hybrid DFT (HSE06) run on monoclinic aluminum phosphate (AlPO4) [No. 4], +2.4% (001) biaxial strain, out-of-plane dimension fixed finished: theoretical smallest direct gap = 7.251 eV, energy relative to the unstrained cell = 1.772 meV/atom, mean in-plane stress, positive in tension = 0.769 GPa
hybrid DFT (HSE06) run on rhombohedral MgSrNF [No. 160] finished: theoretical smallest direct gap = 2.398 eV
B3PW91 run on trigonal PbHg7SSe7 [No. 156] (remark: doubtful) finished: theoretical smallest direct gap = 0.649 eV
r2SCANh run on tetragonal In2Ga3Sb5 [No. 119] finished: theoretical smallest direct gap = 0.586 eV; vs lab value: Ga0.6In0.4Sb (alloy, F-43m): band gap 0.4 eV (polycrystal, 300 K, electrical and optical)